DFT results

With GGA-PBEsol, we obtain for a substitutional germanium impurity at the indium site (GeIn) (site 2 of 3) in Ag3CuIn4Te8 [#81] (1/8 substitution) a substitution energy of 1.14 eV.

With HSE12, we obtain for the (110) surface of AuCa3Pd2 [#123] (9.9-Å-thick slab) a computed band gap of 0.00 eV.

Calculations on the (110) surface of Co2GeZn [#123] (4.0-Å-thick slab) with HSE yield a computed band gap of 0.00 eV.

Calculations on a substitutional phosphorus impurity at the arsenic site (PAs) (site 2 of 2) in As4Ni4Ti3 [#121] (1/12 substitution) with DD-RSH-CAM yield a computed widest gap near the Fermi level of 0.781 eV and a computed gap between filled and empty levels of 0.781 eV.

Calculations on a substitutional niobium impurity at the tantalum site (NbTa) in MgPd9Ta2 [#123] (1/8 substitution) with PET-OMat-S (machine-learned potential) yield a substitution energy of 0.31 eV.

With Stillinger-Weber (force field), we obtain for ordered Hg0.25Zn0.75Te [#8] (remark: without LO-TO splitting) a highest zone-center phonon frequency of 273 cm⁻¹.

With DFT-LDA, we obtain for the (10-10) surface of PdNi5 [P-62m] (15.1 Å film) a net magnetic moment of 0.61 μB per atom.

With GGA-PBEsol, we obtain for NiPdSi2 [#11] a density of states within about 0.4 eV of the Fermi level of 0.302 states/eV per atom, a shear modulus (Hill average) of 75.61 GPa, a Young's modulus (Hill average) of 198.8 GPa, a highest zone-centre vibration of the computed cell of 401.4 cm⁻¹, a Poisson's ratio (Hill average) of 0.315 and a longitudinal speed of sound in a polycrystal of 6.344 km/s.

Calculations on a substitutional bismuth impurity at the tellurium site (BiTe) in Cd2Mg2Se3Te [#160] (1/4 substitution) with r²SCAN yield a lattice constant a of 4.330 Å, a lattice constant c of 43.14 Å, a mean distance from the doped site to its 4 nearest neighbours of 2.821 Å and a change in volume per atom of 0.176 %.

Calculations on a substitutional copper impurity at the cadmium site (CuCd) (site 2 of 2) in ordered Cd0.5Zn0.5O [#8] (12.5% Cu substitution) with DFT-LDA (remark: doubtful) yield a net spin moment of the cell of 0.002 μB and a largest spin moment on one atom of 0.001 μB.

Calculations on a substitutional titanium impurity at the scandium site (TiSc) (next to 10 Al and 3 Cu) in Al4CuPdSc2 [#38] (1/8 substitution) with GGA-PBEsol yield a substitution energy of 0.86 eV.

With r²SCAN, we obtain for a substitutional antimony impurity at the gold site (SbAu) in L10 AuCu [#123] (1/16 substitution) (remark: doubtful: the k-mesh, or the interpolation on it, may be too coarse) a lattice constant a of 2.928 Å and a lattice constant c of 3.436 Å.

With mBEEF, we obtain for a substitutional molybdenum impurity at the silicon site (MoSi) in Mg2O4Si [#36] (1/6 substitution) (remark: doubtful: differences from other cells or methods may come from unequal k-meshes, smearings or other settings) a largest spin moment on one atom of 1.667 μB.

Calculations on ordered Ta1.25Nb0.75C [#8] with GGA-PBEsol yield a formation energy of -0.62 eV per atom.

Calculations on a neutral vacant titanium site (VTi) (site 2 of 3) in PtSi4Ti3 [#6] (32-atom host supercell) with vdW-DF2 yield a density of states within about 0.4 eV of the Fermi level of 0.592 states/eV per atom.

Calculations on Mg8SSe5Sn2Te4 [#6] with HSE03 (remark: doubtful: it includes the strain energy of another functional's geometry) yield an energy of mixing from Mg4SnS3Te2 and Mg4SnSe3Te2 in the R3m structure of 1.024 meV/atom.